Simulation summary

Formula & Case & Theory & Result \\
\hline
reaction of HfF₄ with H₂O₂ to form Hf(OOH)F₃ and HF in the gas phase & - & ωB97X-D3(BJ) & length of the reacting Hf–F bond in the first reactant 1.90 Å; BO_Mayer(Hf–F) of the reacting bond in reactant 1 0.98; Hirshfeld charge of Hf in the first reactant 1.07 e; reacting H-O bond distance in reactant 2 0.97 Å; H-O Mayer BO (reacting bond, reactant 2) 0.98 \\
exit-channel complex of the gas-phase HfF₄ + GeH₄ → HfHF₃ + GeH₃F ligand exchange & multiplicity = 1 & ωB97X-D3(BJ) & hafnium–fluorine distance for the bond that the reaction cleaves 2.28 Å; Mayer bond order (MBO) of the Hf–F bond cleaved during the reaction 0.25; germanium–hydrogen distance for the bond that the reaction cleaves 3.94 Å; Mayer bond order (MBO) of the Ge–H bond cleaved during the reaction 0.00; separation of the hafnium and hydrogen atoms between which the reaction forms a bond 1.86 Å; Mayer bond order of the Hf–H bond formed in the reaction 0.98 \\
HfCl₄ + SiF₄ → HfCl₃F + SiClF₃ (gas-phase ligand exchange) & - & ωB97X-D3(BJ) & length of the new hafnium–fluorine bond in the first reaction product 1.89 Å; Hf-F Mayer BO (bond formed, product 1) 1.05; Hirshfeld partial charge on the Hf atom of the first product 0.76 e; length of the newly formed Si–Cl bond in the second product 2.00 Å; Mayer bond order of the second product's new silicon–chlorine bond 1.28; Hirshfeld partial charge q(Si) in the second product 0.59 e \\
reactant adduct in the vapor-phase protolysis step Hf(OH)₂F₂ + H₂O → Hf(OH)₃F + HF & multiplicity = 1 & ωB97X-D3(BJ) & hafnium–fluorine distance for the bond that the reaction cleaves 1.95 Å; Mayer bond order (MBO) of the Hf–F bond cleaved during the reaction 0.89; hydrogen–oxygen distance for the bond that the reaction cleaves 0.97 Å; Mayer bond order (MBO) of the H–O bond cleaved during the reaction 0.96; separation of the hafnium and oxygen atoms between which the reaction forms a bond 2.38 Å; Mayer bond order of the Hf–O bond formed in the reaction 0.31 \\
HfHF₃ + SiH₄ → HfH₂F₂ + SiH₃F (gas-phase ligand exchange) & - & ωB97X-D3(BJ) & length of the reacting Hf–F bond in the first reactant 1.90 Å; BO_Mayer(Hf–F) of the reacting bond in reactant 1 0.99; Hirshfeld charge of Hf in the first reactant 0.96 e; reacting Si-H bond distance in reactant 2 1.48 Å; Si-H Mayer BO (reacting bond, reactant 2) 0.96; silicon partial charge in reactant 2 (Hirshfeld scheme) 0.29 e \\